Compound  Symmetry  Case  Method  Remark  Formation enthalpy [eV]
Ni2Cu3Al3  P-62m  neutral Al-on-Ni antisite, 24-atom cell, from the pure elements  DFT-PBEsol  -  1.6
monoclinic Pt6ScY5  C2/m  neutral vacant Pt site (next to 6 Pt, 1 Sc and 7 Y), relative to the pure elements, supercell of 24 atoms  DFT-r2SCAN  -  2.1
Zn8SSeTe6  Pmm2  neutral Zn vacancy (next to 1 S, 1 Se and 2 Te), 32-atom cell, from the pure elements  MACE-MPA-0+D3(BJ) (machine-learned potential)  -  1.8
tetragonal BBaPRu2  I4mm  neutral O in an interstitial position, relative to the pure elements, supercell of 25 atoms  MACE-MPA-0 (machine-learned potential)  -  -3.7
Ti5V8  R-3m  neutral O interstitial, 52-atom cell, Ti-rich  DFT-r2SCAN  -  -5.6
orthorhombic AgAsCs2  Cmcm  neutral Cs-on-Ag antisite defect, relative to the pure elements, supercell of 32 atoms  DFT-r2SCAN  -  1.5
triclinic Au3Cu7Ga4  P-1  neutral vacant Ga site (next to 4 Au and 6 Cu), relative to the pure elements, supercell of 28 atoms  DFT-PBEsol  -  1.2
Ag3Zn4Al4  P-1  neutral Zn-on-Al antisite (next to 4 Ag, 3 Al and 5 Zn), 33-atom cell, from the pure elements  optB88-vdW  doubtful: it includes the strain energy of another functional's geometry  0.0
Ti3Ru2  P4/mmm  neutral Ru-on-Ti antisite (site 2 of 4), 40-atom cell, Ru-rich  DFT-HSE06  doubtful: it includes the strain energy of another functional's geometry  -2.4
monoclinic Al2GaSb3  P2  neutral Ga-on-Sb antisite defect (next to 3 Al and 1 Ga), relative to the pure elements, supercell of 24 atoms  SCAN  doubtful: it includes the strain energy of another functional's geometry  1.8
BaRhCu2  R3m  neutral Rh-on-Cu antisite (site 2 of 2), 32-atom cell, from the pure elements  PET-OMAD-S (machine-learned potential)  -  0.2
monoclinic Br3NbSe  P2/c  neutral vacant Br site (site 3 of 3), relative to the pure elements, supercell of 40 atoms  PET-OMat-S+D3(BJ) (machine-learned potential)  -  2.2